DFT results

monoclinic LaSbF$_8$ (P2$_1$/m), mobile electrons / r2SCAN + SOC / Seebeck coefficient S at T = 600 K and doping concentration 1e+18 cm⁻³ -589 μV/K / Seebeck coefficient S at T = 600 K and doping concentration 1e+19 cm⁻³ -391 μV/K / Seebeck coefficient S at T = 600 K and doping concentration 1e+20 cm⁻³ -202 μV/K / Seebeck coefficient S at T = 600 K and doping concentration 1e+21 cm⁻³ -59 μV/K
rhombohedral ZnAlSbTe (R3m), mobile electrons / HSE06 + SOC / Seebeck coefficient S at T = 900 K and doping concentration 1e+18 cm⁻³ -666 μV/K / Seebeck coefficient S at T = 900 K and doping concentration 1e+19 cm⁻³ -471 μV/K / Seebeck coefficient S at T = 900 K and doping concentration 1e+20 cm⁻³ -290 μV/K / Seebeck coefficient S at T = 900 K and doping concentration 1e+21 cm⁻³ -142 μV/K
tetragonal CrTiMoO$_6$ (P4$_2$nm) / r2SCAN+U / one-dimensional r.m.s. amplitude of vibration of chromium atoms at 0 K 0.035 angstrom / one-dimensional r.m.s. amplitude of vibration of titanium atoms at 0 K 0.043 angstrom / one-dimensional r.m.s. amplitude of vibration of molybdenum atoms at 0 K 0.033 angstrom / one-dimensional r.m.s. amplitude of vibration of oxygen atoms at 0 K 0.053 angstrom
tetragonal ordered ScSe$_{0.8}$S$_{0.2}$ (I4/m) / r2SCAN meta-GGA / V/N 19.9 A^3/atom
CuGaSnS4 (I-4) / r2SCAN meta-GGA (remark: signs depend on the cell's orientation) / ionic contribution to the Pockels coefficient r$_{63}$ 1.88 pm/V / ionic contribution to the Pockels coefficient r$_{41}$ 1.10 pm/V / ionic contribution to the Pockels coefficient r$_{13}$ 0.12 pm/V / ionic contribution to the Pockels coefficient r$_{51}$ 0.31 pm/V
tetragonal YNiB$_4$ (I4/mmm) / r2SCAN meta-GGA / largest phonon frequency in the Brillouin zone 1135 cm^-1 / mean phonon frequency 485 cm^-1 / Debye temperature from the mean phonon frequency 931 K / largest gap in the vibrational density of states (VDOS) 28 cm^-1 / zero-point energy 90.3 meV per atom / constant-volume specific heat (Cv, 298 K) 0.508 J g⁻¹ K⁻¹
hexagonal La$_4$MnOSe$_6$ (P6$_3$mc) / r2SCAN meta-GGA / one-dimensional r.m.s. amplitude of vibration of lanthanum atoms at 0 K 0.039 angstrom / one-dimensional r.m.s. amplitude of vibration of manganese atoms at 0 K 0.054 angstrom / one-dimensional r.m.s. amplitude of vibration of oxygen atoms at 0 K 0.059 angstrom / one-dimensional r.m.s. amplitude of vibration of selenium atoms at 0 K 0.045 angstrom
monoclinic K$_2$P$_2$O$_5$F$_2$ (C2/c) / r2SCAN meta-GGA / one-dimensional r.m.s. amplitude of vibration of potassium atoms at 0 K 0.064 angstrom / one-dimensional r.m.s. amplitude of vibration of phosphorus atoms at 0 K 0.051 angstrom / one-dimensional r.m.s. amplitude of vibration of oxygen atoms at 0 K 0.072 angstrom / one-dimensional r.m.s. amplitude of vibration of fluorine atoms at 0 K 0.077 angstrom
orthorhombic LiTiO(PO$_4$), mobile electrons / r2SCAN + SOC (remark: The electrons are so heavy that they may hop rather than move in bands, which the calculation assumes) / Seebeck coefficient S at T = 900 K and doping concentration 1e+18 cm⁻³ -876 μV/K / Seebeck coefficient S at T = 900 K and doping concentration 1e+19 cm⁻³ -678 μV/K / Seebeck coefficient S at T = 900 K and doping concentration 1e+20 cm⁻³ -479 μV/K / Seebeck coefficient S at T = 900 K and doping concentration 1e+21 cm⁻³ -281 μV/K
ScGaTeO6 (P-31c), at 300 K / r2SCAN meta-GGA / frequency ω at which the normalized cumulative κ$_L$ of 100 nm grains reaches 50% 105 cm^-1 / frequency ω at which the normalized cumulative κ$_L$ of 100 nm grains reaches 90% 272 cm^-1
NaHoS2 (R-3m), holes / r2SCAN + SOC / (S²σ/τ)_max at T = 300 K subject to abs(S) ≥ 100 μV/K 13 ×10¹⁰ W/(m K² s)
BaSnSi3O9 (#188) / r2SCAN meta-GGA / elastic stiffness constant C$_{11}$ 188 GPa / elastic stiffness constant C$_{12}$ 76.0 GPa / elastic stiffness constant C$_{13}$ 86.1 GPa / elastic stiffness constant C$_{33}$ 202 GPa / elastic stiffness constant C$_{44}$ 54.4 GPa
CaBi2HfO6 (R3) / r2SCAN meta-GGA / n$_o$ 2.259 / refractive index for light polarized along the c axis 2.202
monoclinic SeS (C2), mobile electrons / HSE06 + SOC / Seebeck coefficient S at T = 900 K and doping concentration 1e+18 cm⁻³ -715 μV/K / Seebeck coefficient S at T = 900 K and doping concentration 1e+19 cm⁻³ -517 μV/K / Seebeck coefficient S at T = 900 K and doping concentration 1e+20 cm⁻³ -322 μV/K / Seebeck coefficient S at T = 900 K and doping concentration 1e+21 cm⁻³ -145 μV/K
BaSi6N8 (Imm2) / r2SCAN meta-GGA / highest polar LO phonon frequency 1191 cm^-1
SmOCl (P4/nmm), electrons / HSE06 hybrid DFT / Seebeck coefficient S at T = 300 K and doping concentration 1e+18 cm⁻³ -407 μV/K / Seebeck coefficient S at T = 300 K and doping concentration 1e+19 cm⁻³ -216 μV/K / Seebeck coefficient S at T = 300 K and doping concentration 1e+20 cm⁻³ -69 μV/K
cubic CsLiMoO$_4$, valence-band holes / HSE06 + SOC / Seebeck coefficient S at T = 300 K and doping concentration 1e+18 cm⁻³ 808 μV/K / Seebeck coefficient S at T = 300 K and doping concentration 1e+19 cm⁻³ 610 μV/K / Seebeck coefficient S at T = 300 K and doping concentration 1e+20 cm⁻³ 411 μV/K / Seebeck coefficient S at T = 300 K and doping concentration 1e+21 cm⁻³ 213 μV/K
MgAs2Te4 (R-3m) / r2SCAN+rVV10 / energy above hull (E$_{hull}$) 55 meV per atom / cohesive energy (E$_{coh}$) 2.82 eV/atom / ρ$_{calc}$ 5.82 g/cc / formation energy with SOC -0.250 eV/atom
monoclinic SrNi$_2$O$_4$ (P2$_1$/m) / r2SCAN+U / Sr phonon band center 142 cm^-1 / Ni phonon band center 301 cm^-1 / O phonon band center 438 cm^-1
trigonal K$_2$Sn$_2$Si$_2$O$_7$ (P$\bar{3}$m1) / r2SCAN meta-GGA / average self-force constant of K 39 N/m / average self-force constant of Sn 230 N/m / average self-force constant of Si 717 N/m / average self-force constant of O 290 N/m
Cu2ZnSiSe2S2 (Fmm2), electrons / HSE06 + SOC / (S²σ/τ)_max at T = 300 K subject to abs(S) ≥ 100 μV/K 1.8 ×10¹⁰ W/(m K² s) / (S²σ/τ)_max at T = 600 K subject to abs(S) ≥ 100 μV/K 6.1 ×10¹⁰ W/(m K² s)
tetragonal Cu$_2$BeGeSe$_4$ (I$\bar{4}$2m) / r2SCAN meta-GGA (remark: without LO-TO splitting) / highest Γ-point phonon frequency 491 cm^-1
monoclinic BaMg$_3$Sn$_2$ (C2/m), at T = 300 K / r2SCAN meta-GGA (remark: metallic, and in good metals electrons carry most of the heat; the lattice part leaves out scattering by electrons, so may be too high) / a-axis lattice thermal conductivity of a single 100 nm grain 1.4 W/m·K / lattice thermal conductivity along the b axis within a single 100 nm grain 1.8 W/m·K / c-axis lattice thermal conductivity of a single 100 nm grain 1.1 W/m·K
monoclinic Sn$_3$S$_4$ (C2/m), at T = 300 K / r2SCAN+rVV10 / a-axis phonon thermal conductivity κ$_{ph}$ 1.2 W/m·K / lattice thermal conductivity along the b axis 2.2 W/m·K / c-axis lattice thermal conductivity 0.66 W/m·K